ordered In0.5Ga0.5P0.5As0.5 (Pmn21, orthorhombic)
functional: PBEsol
K0: 67 GPa

AgTa(001) slab (P4/nmm, tetragonal), thickness t = 18.1 Å
functional: WC
remark: doubtful: it includes the strain energy of another functional's geometry
surface formation energy: 4.1 J/m^2

barium iron niobate (P4/mmm, tetragonal)
functional: PBEsol
remark: not the ground state
N(E) within ~0.4 eV of EF: 0.229 states/eV per atom
spin polarization around the Fermi energy: -37.01 %
highest spin moment of any atom: 3.314 Bohr magnetons

SnPbSTe(11-20) slab (R3m, rhombohedral), thickness t = 6.5 Å
functional: HSE06
electron affinity (EA): 3.9 eV

alpha-silicon nitride, C incorporated on the N sublattice (CN) (site 4 of 4), 1/16 substitution
functional: PBEsol
a-axis length: 7.811 Å
lattice constant c: 5.639 Å
⟨dNN⟩ (dopant site, 3-fold coordination): 1.813 Å
ΔV/V (per-atom volumes): 1.024 %

GaAl2As3(11-20) slab (P3m1, trigonal), thickness t = 4.0 Å
functional: PBEsol
E_vac − E_VBM: 5.5 eV

zincblende cadmium oxide(110) slab, thickness t = 7.2 Å
functional: PBEsol
electron affinity (EA): 5.2 eV

ordered W0.5Mo0.5Si2(010) slab (P21/m, monoclinic), thickness t = 4.5 Å
functional: rSCAN
remark: doubtful: it includes the strain energy of another functional's geometry
surface formation energy: 2.3 J/m^2

Cd6SeS5 (Cm, monoclinic)
functional: Stillinger-Weber (force field)
cell volume per atom: 25 Å³ per atom

α-quartz GeO2 (P3221), (0001) surface, 9.5 Å film
functional: optB88-vdW
E_vac − E_VBM: 8.4 eV

Ni3Fe2Mn (Pmmm, orthorhombic)
functional: MACE-MPA-0 (machine-learned potential)
K0: 159 GPa

SnCu2Ag, (100)-oriented film, ≈9-Å-thick layer with the outermost Sn substituted by In, indices in the ordered crystal's lattice basis
functional: PBE
E_vac − EF: 4.5 eV

Mg3CdZn2O6 (Cm), neutral Cd-on-Zn antisite (site 1 of 2), 36-atom cell, from the pure elements
functional: PBE
formation enthalpy: 1.0 eV

ZrSiC2 (P63mc), La substituting for Zr, 1 in 8
functional: r²SCAN
substitution energy E_sub: 3.0 eV

MnZnO3 (R32), La substituting for Mn, 1 in 8
functional: r²SCAN
total magnetic moment per cell: 4 Bohr magnetons
highest spin moment of any atom: 2.406 Bohr magnetons

HCdOCl (P63mc, hexagonal), Ag incorporated on the Cd sublattice (AgCd), 1/8 substitution
functional: PBEsol
total magnetic moment per cell: 0.998 Bohr magnetons
highest spin moment of any atom: 0.390 Bohr magnetons

Ta3Hf2C5 (Immm, orthorhombic)
functional: PET-OMat-S (machine-learned potential)
remark: without LO-TO splitting
highest phonon wavenumber at q = 0 (without LO–TO splitting): 629 cm^-1

rutile zinc fluoride(110) slab (P42/mnm, tetragonal), thickness t = 10.0 Å
functional: HSE06@PBE
electron affinity (EA): 4.6 eV

In2AsP (P3m1), (11-20) surface, 4.2 Å film
functional: r²SCAN
electron affinity (EA): 3.5 eV

TaNb3N4 (Imm2)
functional: PET-MAD-S 1.6 (machine-learned potential)
remark: without LO-TO splitting
highest phonon wavenumber at q = 0 (without LO–TO splitting): 667 cm^-1

ordered Ge0.25Si0.75O2 (Cmmm, orthorhombic)
functional: PBE
calculated width of the largest electronic gap close to EF: 3.549 eV
calculated ε(lowest unoccupied) − ε(highest occupied): 3.549 eV

HAlSO, sheet
functional: PET-OMat-S (machine-learned potential)
average in-plane Young's modulus Y2D: 140.2 N/m

bcc silver
functional: PBE+D3(BJ)
stiffness matrix element C11: 103.8 GPa
stiffness matrix element C12: 113.9 GPa
stiffness matrix element C44: 71.29 GPa

Al3Ga3As5Sb (P3m1, trigonal), neutral Ga vacancy (VGa) (site 3 of 3), 36-atom supercell
functional: PBE
mean outward NN displacement Δr around the defect: -0.217 Å
largest displacement of a host atom: 0.271 Å